DFT results

crystal & symmetry & functional & result \\
\hline
MgZn$_3$Ag$_2$F$_{10}$ & Cm & HSE06 & avg. distance from Mg to its 6 NNs 2.012 Å; avg. distance from Zn to its 6 NNs 2.054 Å \\
MgPb$_2$SnSe$_2$S$_2$ & P2$_1$/m & GGA-PBEsol & avg. distance from Mg to its 6 NNs 2.736 Å \\
Mg$_2$GeSiO$_6$ & Cc & r²SCAN & avg. distance from Mg to its 6 NNs 2.101 Å \\
Pb3MgZnSn3S8 & Cm & GGA-PBEsol & avg. distance from Mg to its 6 NNs 2.654 Å; avg. distance from Zn to its 6 NNs 2.645 Å \\
Pt$_4$MgGa$_5$ & Cm & r²SCAN & avg. distance from Mg to its 6 NNs 2.726 Å; avg. distance from Ga to its 6 NNs 2.648 Å \\